Ta4CdRh11 [Ama2, No. 40], large pair separation by TM → mean density of states in a window of roughly ±0.4 eV centred on EF 0.568 states/eV per atom
Ag2Cu [P4/mmm], neutral Ag-on-Cu antisite, 24-atom cell by optB88-vdW → mean density of states in a window of roughly ±0.4 eV centred on EF 0.263 states/eV per atom
Sr2CaAl9 [R-3m], Y substituting for Sr, 1 in 8 by WC (remark: doubtful: it includes the strain energy of another functional's geometry) → substitutional energy -0.50 eV
Cu2ZnSiSe4 [Pmn21], Cr substituting for Si, 1 in 4 by hybrid DFT (HSE06) → substitutional energy 0.84 eV